{"compound": "titanium trialuminide (TiAl3)", "space_group": "I4/mmm", "system": "I bound to the Al vacancy, the lowest of the inequivalent Al sites, I next to 4 Ti and 8 Al", "method": "RPBE on rescaled r²SCAN geometries", "remark": "not checked against measurements; the lowest interstitial has a host atom off its site, which may take a high barrier to reach; a lower, broken-up form of the interstitial isn't counted; includes the vacancy's move to another kind of site", "ZPE-uncorrected E_bind(I_i–vacancy) with attraction taken as positive [eV]": 5.01, "zero-point-corrected vacancy binding energy E_bind of interstitial I (ZPE from r2SCAN, positive when binding is favorable) [eV]": 5.01}